Simulation summary

r²SCAN+rVV10 run on amorphous Al2O3 with 7.2 OH per 100 Å² of surface, H2 adsorbed on a full inhibitor layer of butyl(dimethylamino)dimethylsilane (bound by SiMe2(nBu)(NMe2) + H* → SiC6H15* + C2H7N; 2.7 per nm²), surface cell area 1.11 nm² (remark: one patch of a glass that a learned potential made; the slab has a lower form) finished: d(H_ads–Al_surf), shortest = 2.67 Å, total Bader charge of the adsorbed molecule = -0.01 e